4H-SiC (space group P6₃mc, hexagonal), Mo on the Si site (Mo(Si)), 4H polytype, quasi-cubic (k) Si site, neutral, 2 unpaired electrons, 1e20 defects/cm³, averaged over directions by HSE06 (partly with r²SCAN force constants) + T-matrix and Boltzmann transport (remark: the same calculation in r2SCAN missed its lab check; leaves out scattering by the defect's spin or reorientation; from a small supercell, whose images affect the defect strongly) => κL (300 K, defect mass perturbation only) 202 W/(m K), κL (300 K, defect IFC perturbation only) 266 W/(m K)